Simulation summary

- Cu(Me-amd) adsorbed on Al-terminated θ-CuAl2(001) precovered with 2.2 Me-amd per nm², 1.83 nm² cell, Me-amd: N,N'-dimethylacetamidinate: r²SCAN+rVV10//rev-vdW-DF2 (remark: the same calculation in rev-vdW-DF2 missed its lab check on clean surfaces; the surface itself rearranges; it may split as it lands; an adsorbed state may be short-lived; the layer has a lower arrangement that the search missed; the clean surface's cell may differ in width) E_ads − E_ads(clean surface), positive if weaker 0.00 eV
- RuCp2 adsorbed on Ru(10-15) precovered with 8.9 CO per nm², 1.69 nm² cell: rev-vdW-DF2 (remark: this method missed its lab check on clean surfaces; an adsorbate's ring lies on the surface, and has nearly left its metal; an adsorbed state may be short-lived) E_ads − E_ads(clean surface), positive if weaker 1.57 eV
- Si2H6 adsorbed on Si-terminated CoSi2(111) precovered with 2.7 Me-amd per nm², 1.49 nm² cell, Me-amd: N,N'-dimethylacetamidinate: rev-vdW-DF2 (remark: this method missed its lab check on clean surfaces; the layer has a lower arrangement that the search missed; the clean surface's cell may differ in width) E_ads − E_ads(clean surface), positive if weaker -0.29 eV
- adsorbed HCHO on the rhodium (111) surface already bearing 1.9 methylcyclopentadienyl groups per square nanometer, 1.57 nm² cell: rev-vdW-DF2 (remark: this method missed its lab check on clean surfaces; the clean surface's cell may differ in width) E_ads − E_ads(clean surface), positive if weaker 0.04 eV
- SiHCl₃ adsorbed on silicon-terminated Mo₃Si(110) after deposition of 8.9 at./nm² of silicon, 1.35 nm² cell: optB88-vdW//rev-vdW-DF2 (remark: the same calculation in rev-vdW-DF2 missed its lab check on clean surfaces; it binds differently on the clean surface) E_ads − E_ads(clean surface), positive if weaker -0.04 eV
- SiH₃N(CH₃)₂ on Ni/Si-terminated NiSi(111) at an EtCp precoverage of 1.9 per nm², 1.54 nm² cell: rev-vdW-DF2 (remark: this method missed its lab check on clean surfaces; an adsorbed state may be short-lived; it may split as it lands; the clean surface's cell may differ in width) E_ads − E_ads(clean surface), positive if weaker 0.47 eV
- SiH₃SiH₂SiH₂ adsorbed on Si-terminated IrSi(011) (axes b < a < c) precovered with 5.1 F per nm², 1.57 nm² cell: RPBE//rev-vdW-DF2 (remark: the same calculation in rev-vdW-DF2 missed its lab check on clean surfaces; an adsorbate has partly split; an adsorbed state may be short-lived) E_ads − E_ads(clean surface), positive if weaker 0.50 eV
- cyclo[C(CHCH3)CHCHCHCH] adsorbed on Ru/Si-terminated CsCl-type RuSi(110) precovered with 12.3 Si per nm², 0.97 nm² cell: rev-vdW-DF2 (remark: this method missed its lab check on clean surfaces; the clean surface was searched harder than the layer) E_ads − E_ads(clean surface), positive if weaker 0.18 eV
- SiH4 adsorbed on Co/Si-terminated CoSi(100) precovered with 3.2 Me-amd per nm², 1.56 nm² cell, Me-amd: N,N'-dimethylacetamidinate: rev-vdW-DF2 (remark: this method missed its lab check on clean surfaces; it may split as it lands; the layer has a lower arrangement that the search missed; the clean surface's cell may differ in width) E_ads − E_ads(clean surface), positive if weaker 0.20 eV
- AlH(CH₃)₂/Al-terminated Al₃Ta(110) with an I precoverage of 5.7 nm⁻², 1.4 nm² cell: rev-vdW-DF2 (remark: this method missed its lab check on clean surfaces; an adsorbed state may be short-lived; it binds differently on the clean surface) E_ads − E_ads(clean surface), positive if weaker 0.28 eV
- MoO₂I₂ adsorbed on Mo(321) with an Si precoverage of 5.4 nm⁻², 1.11 nm² cell: RPBE//rev-vdW-DF2 (remark: the same calculation in rev-vdW-DF2 missed its lab check on clean surfaces; it may split as it lands; the clean surface was searched harder than the layer) E_ads − E_ads(clean surface), positive if weaker 2.53 eV
- Sc(Me-amd)3 adsorbed on Al/Sc-terminated Al3Sc(111) precovered with 15.3 Al per nm², 2.03 nm² cell, Me-amd: N,N'-dimethylacetamidinate: RPBE//rev-vdW-DF2 (remark: the same calculation in rev-vdW-DF2 missed its lab check on clean surfaces; the surface itself rearranges; the layer rearranges into a higher form than its reference, and a lower one may exist; it binds differently on the clean surface) E_ads − E_ads(clean surface), positive if weaker -0.54 eV